[DFT (r2SCAN)] hexagonal La2O3 [P-3m1], Hf on La's site next to Zr on La's site, in its lowest form at each charge (remark: not checked against measurements): defect relaxation volume for q = 0 = -6.5 Å3, dE_f/dε for biaxial strain in the (001) plane, tension positive, q = 0 = 208 meV/%, dE_f/dε for uniaxial stress ∥ [100] (ε > 0 in tension, q = 0, min. over orientations) = -40 meV/%, highest slope of formation energy vs. tensile strain among defect orientations, uniaxial stress along [100], charge 0 = 80 meV/%
[DFT-PBEsol] clean Ni(111), band of the symmetric Ni-Cl stretch of Cl bonded to three Ni (mixed with the motion of the slab's own bonds; one mode per cell) at the reacting site after the step MoO2Cl2 → MoO2Cl* + Cl*, 0.8 nm² cell (remark: such values missed their lab check in r2SCAN+rVV10; the product may have lower forms): harmonic wavenumber = 320 1/cm
[DFT (r2SCAN)] amorphous In-Ga-Zn oxide (In:Ga:Zn = 2:3:1), In atom (neighbours O at 2.10, 2.10, 2.13 and 2.17 Å; nearest metal In at 3.25 Å; 2.25 Å from the defect) with the most spin in its sphere at an O vacancy holding one H (charge 0; as H on metal; the missing O was bonded to 2 In and 2 Ga; nearest metals Ga at 2.0 Å, In at 2.1 Å, Ga at 2.2 Å, In at 2.2 Å and Zn at 3.4 Å) (remark: a learned potential made the glass; it may ionize in a larger cell; this form is never the stable one in HSE06): atomic s spin population ρs in the PAW sphere = 0.119 electrons, p-orbital spin population in the atom's PAW sphere = 0.067 electrons, spin-up minus spin-down d occupation in the atom's PAW sphere = 0.005 electrons
[rev-vdW-DF2] reaction Mo((CH3)3CN)2* → Mo(CH3C(CH2)(CH3)N)((CH3)3CN)* + H* on Mo/Si-terminated tetragonal MoSi2(110): stretched C-H bond length in the TS geometry (bond breaking) = 1.68 Å, absolute value of the transition-state imaginary frequency, frozen slab = 954 1/cm, transition-state net Bader charge of the adsorbate = -1.75 e, ZPE correction to the forward barrier = -0.18 eV
[DFT (r2SCAN)] K replacing Au at the Σ7 (321)[-111] symmetrical tilt grain boundary in face-centred cubic Au, one K atom per 0.32 nm² of boundary, pulled along its normal at 0 K with the lateral lattice held, 44-site bicrystal 5.1 Å across at its narrowest with boundaries 12 Å apart (remark: not checked against measurements; a rearranged structure's, as it gave way in part first, so it may depend much on the loading steps; usually a few % past an instability): σ_ideal (peak normal tensile stress) = 7.1 GPa
[hybrid DFT (HSE06)] α-gallium nitride, Ca–Zn defect pair (Ca_Ga–Zn_Ga), charge -1, spin 1/2, about Cs symmetry, nucleus: N with 2 Ga at 1.92 Å, 1 Zn at 2.03 Å and 1 Ca at 2.23 Å, with the most spin: ¹⁴N A-tensor eigenvalue of smallest magnitude = -8.00 MHz, intermediate-magnitude principal value of the ¹⁴N hyperfine tensor = -8.15 MHz, largest-magnitude principal value of the ¹⁴N hyperfine tensor = 100 MHz, core-polarization contribution to the ¹⁴N isotropic hyperfine coupling constant = -36.7 MHz
[r2SCAN+rVV10] initially bare GaAs(110), after adsorbing 11.8 Br per nm², 1.35 nm² cell (remark: a rebuilt layer, which a real surface needn't reach): mean Bader charge of lifted surface Ga bonded to 2 Br from the added atoms, before modification = 0.68 e, mean Bader charge after the modification, lifted surface Ga bonded to 2 Br of the added atoms = 1.06 e
[DFT (r2SCAN)] silicon carbide [F-43m], Si_C substitutional defect in the C core of a pure-edge Lomer dislocation, Burgers vector 1/2⟨110⟩, line along ⟨110⟩, glide plane (001), core structure: 5/7 ring, one defect per 12.3 Å of line (remark: this method missed its lab check in Si; the crystal between the cell's cores is strongly sheared): defect–dislocation interaction energy, attraction counted as positive, Fermi energy 0.34 eV above the valence band edge = 2.19 eV, defect–dislocation interaction energy, attraction counted as positive, Fermi energy 1.66 eV above the valence band edge = 2.19 eV
[ωB97X-D3(BJ)] transition state of the gas-phase insertion MoHCp(CO)3 + SiCl2 → Mo(SiHCl2)Cp(CO)3, singlet path: magnitude of the imaginary vibrational frequency = 275 1/cm, Hirshfeld group charge Q of the atoms originating from the first reactant = 0.35 e
[CCSD(T)//ωB97X-D3(BJ)] gas-phase dissociative ionization e⁻ + GaMe2(SiCl3) → GaMe(SiCl3) + CH3⁺ + 2 e⁻ (remark: not checked against measurements): 0 K thermochemical limit for the reaction = 13.01 eV
[DFT (r2SCAN)] TiSi [Pnma], interstitial I, another low site, I takes a site of Si and pushes that atom out, I next to 7 Ti and 3 Si, host Si displaced off the lattice sites, 0.24 Å from the nearest ideal Si site: net Bader charge of iodine = -1.02 e, I Bader volume = 23.6 Å3
[PBEsol ΔSCF on r2SCAN+rVV10 geometries] clean (100) surface of TiN, surface Ti atom (bonded to 5 N, and to O of the adsorbate; 0.1 Å below the adsorbate-free surface's top heavy atom; one of 4 alike) beside the adsorbed product of the step CCTBA → CO* + C11H10Co2O5* (CCTBA dissociates at its Co-C bond), coverage 0.86 per nm² (remark: its lab check passed, but had no case like this; its calibration, in a metal, may not carry over; the product may have lower forms): binding energy of the Ti 2p3/2 photoemission line (zero at the Fermi level, calibrated using one measured line) = 454.99 eV